Simulation summary

Calculations on Hg3BeS4 (I-42m) with r2SCAN yield a heat of formation of -0.44 eV/atom. With r2SCAN, we obtain for ScNiH6 (R-3m) a G-modulus of 46 GPa and a modulus of elasticity of 118 GPa. With r2SCAN+rVV10, we obtain for SbNF10 (P4/n) an atomic volume of 13.2 Å³/atom. Calculations on the (331) facet of LuPtSn (F-43m) with r2SCAN yield a surface energy of 1.32 J/m². With r2SCAN+U, we obtain for KNi2CoO6 (C2/c) a four-phonon scattering fraction for heat-carrying modes at 300 K from the Boltzmann transport equation with r2SCAN+U of 9.4 %. With r2SCAN+U, we obtain for NiCoO3 (P-1) a heat of formation of -1.04 eV/atom. As measured, CrO3 (phase not stated) has an optical gap of 2.0 eV (crystalline phase). With HSE06, we obtain for chromium trioxide (Pnma) a computed electronic band gap of 3.39 eV. With r2SCAN+U, we obtain for BeCrB3O7 (R3m) an atomic volume of 8.2 Å³/atom. Calculations on Hf2Ti2Al3 (P6/mmm) with r2SCAN yield a heat of formation of -0.46 eV/atom. With r2SCAN+rVV10, we obtain for the (210) facet of NaZnMoO4(OH) (Pnma) a surface energy of 0.65 J/m². With HSE06, we obtain for GaAlSi6As2 (R3m) a min[E_CB2(k) − E_CB1(k)] for k near the CBM (HSE06, up to 5 eV) of 0.27 eV and a limited conduction-band DOS effective mass from HSE06 of 1.74 m₀. Calculations on Cd3Te2S (P31m) with G0W0 with spin-orbit coupling yield a computed electronic band gap of 1.18 eV. With r2SCAN+rVV10, without spin-orbit coupling, over all directions, we obtain for GeSi2As3 (Cmc2_1) an electron band mass of 0.33 m₀. With HSE06+D3, we obtain for HfSi2N4 (R-3m) a computed electronic band gap of 2.80 eV. With r2SCAN, we obtain for AcGe (Cmcm) a theoretical density of 8.22 g/cm3, a cohesive energy Ec of 4.50 eV/atom and a total DOS at the Fermi energy of 0.544 per eV per atom. Calculations on BaCaMgTe3 (R3m) with Meep, on r2SCAN with the gap of HSE06 yield a metalens zone efficiency at 532 nm of 62 %.